With r2SCAN-L, we obtain for Y2Zn2Pb (P4/mbm, tetragonal) (remark: doubtful) a density of states within about 0.2 eV of the Fermi level of 0.439 states/eV per atom.
Calculations on Sc2Ti2BiSb (Cmcm, orthorhombic) with r2SCAN yield an energy of formation of -0.65 eV/atom.
Calculations on Co2NiSi2 (R3m, rhombohedral) with PBEsol yield an elastic constant C33 of 322.7 GPa, an elastic constant C44 of 81.41 GPa, a Poisson's ratio (Hill average) of 0.332, a longitudinal speed of sound in a polycrystal of 6.771 km/s, a transverse speed of sound in a polycrystal of 3.398 km/s and an elastic Debye temperature of 517.4 K.
With rev-vdW-DF2, we obtain for As2S2Se (R-3m) (+0.75% biaxial strain in the (0001) plane) a volume of 21.5 Å³/atom.
With WC, we obtain for NbFeAs (P-62m) (remark: not the ground state) a density of states within about 0.2 eV of the Fermi level of 0.833 states/eV per atom, a spin polarisation near the Fermi level of 18.88 % and a largest spin moment on one atom of 0.444 μB.
Calculations on C8H6S2 (P21/c, monoclinic) with SOGGA11 yield a theoretical band gap of 2.67 eV.
With PBEsol, we obtain for L12 TiPd3 (Pm-3m, cubic) a bulk modulus of 208 GPa.
With HSE06, we obtain for YPt2Ge2 (P4/nmm) (at 3 GPa) a theoretical band gap of 0.00 eV.
Calculations on TiMnFePt (Pmmm, orthorhombic) (uniaxial strain ∥ [001]: -1.2%) with PBEsol+DMFT yield a largest lasting moment of a d shell in the paramagnet of 3.057 μB and a largest instantaneous moment of a d shell of 3.331 μB.
With BEEF-vdW, we obtain for AlBN2 (P-6m2) (remark: doubtful: it relaxed to a cell whose proportions differ from the given one's by over 8%) a theoretical band gap of 2.67 eV.
With vdW-DF2, we obtain for La3TiSb5 (P63/mcm, hexagonal) a theoretical band gap of 0.00 eV.
Calculations on NbTi2Si3C6 (P3m1, trigonal) with PET-OMat-S (machine-learned potential) yield a shear modulus (Hill average) of 72.53 GPa, a Young's modulus (Hill average) of 191.4 GPa, an elastic constant C11 of 313.1 GPa, an elastic constant C12 of 104.2 GPa, an elastic constant C13 of 105.7 GPa and an elastic constant C33 of 336.0 GPa.
With r2SCAN+rVV10, we obtain for CdSnAs2 (cadmium tin arsenide) (Pmn21, orthorhombic) a density of states within about 0.4 eV of the Fermi level of 0.073 states/eV per atom.
Calculations on In3AlN2P2 (Pmm2, orthorhombic) with PET-OMAD-S (machine-learned potential) yield an energy of formation of -0.15 eV/atom.
With HSE06+D3(BJ), we obtain for C14H4Br6N4 (P-1, triclinic) a lowest optical phonon at the zone centre (negative if imaginary) of 34.37 cm⁻¹.
With r2SCAN, we obtain for BeCaO2 (I-42d) an energy of formation of -2.94 eV/atom.
Calculations on Ti5Ru3Ga2 (P3m1, trigonal) with PET-OMat-S (machine-learned potential) yield a shear modulus (Hill average) of 29.37 GPa, a Young's modulus (Hill average) of 82.15 GPa, an elastic constant C11 of 197.4 GPa, an elastic constant C12 of 93.15 GPa, an elastic constant C13 of 94.18 GPa and an elastic constant C33 of 268.9 GPa.
Calculations on MnCrF6 (R-3, rhombohedral) with r2SCAN-L yield a density of states within about 0.2 eV of the Fermi level of 0.679 states/eV per atom, a spin polarisation near the Fermi level of 100 % and a largest spin moment on one atom of 3.771 μB.
With PBEsol, we obtain for PbHfN2O8 (P-3, trigonal) a volume of 11.5 Å³/atom.
With PBEsol, we obtain for Sr2CdPBi (P21/m, monoclinic) a bulk modulus of 28 GPa.
Calculations on B7NP6 (I-4m2, tetragonal) with GFN1-xTB (tight binding) yield a mean electron mass of 0.45 m_e.
With N12-SX, we obtain for Al4N2PAs (Pmm2, orthorhombic) a theoretical band gap of 0.73 eV.
With HSE06, we obtain for La2Rh3Al (R-3m, rhombohedral) a theoretical band gap of 0.00 eV.
With PBEsol, we obtain for BaSr2ZnTe4 (P2/m, monoclinic) a mean distance from the Zn site to its 6 nearest neighbours of 3.122 Å.
Calculations on SrCr2V2O8 (P1, triclinic) with r2SCAN yield a largest spin moment on one atom of 3.010 μB.
Calculations on CrTi2HfN4 (R3m) (at 2 GPa) with MACE-MPA-0 (machine-learned potential) yield a volume of 9.8 Å³/atom.
With r2SCAN, we obtain for MgZn3W4S16 (C2) a mean distance from the S site to its first shell of neighbours of 2.411 Å.
With r2SCAN, we obtain for MoCr4Ga (F-43m) a density of 8.195 g/cm³, a mean distance to the nearest neighbour of 2.508 Å, a lattice constant a of 6.716 Å and a mean distance from the Ga site to its 16 nearest neighbours of 2.815 Å.
With HSE06+D3(BJ), we obtain for CH3SiNO (Pnma, orthorhombic) (same cell size and shape as CH3GeNO) a mean electron mass of 1.02 m_e.
With OFR2, we obtain for Sr2RuS4 (I4/mmm, tetragonal) a density of states within about 0.2 eV of the Fermi level of 0.677 states/eV per atom.
Calculations on 4H-SiC (P63mc) (+4.5% shear strain between [1-100] and [11-20]) with HSE06 yield a theoretical band gap of 2.75 eV. Experimentally, unstrained SiC (4H, P63mc) has a band gap of 3.3 eV (indirect).
Calculations on Cs4Mg2SnSi (Amm2, orthorhombic) with r2SCAN yield a lattice constant a of 6.819 Å, a lattice constant b of 11.99 Å, a lattice constant c of 8.855 Å, a density of 3.336 g/cm³ and a mean distance to the nearest neighbour of 3.309 Å.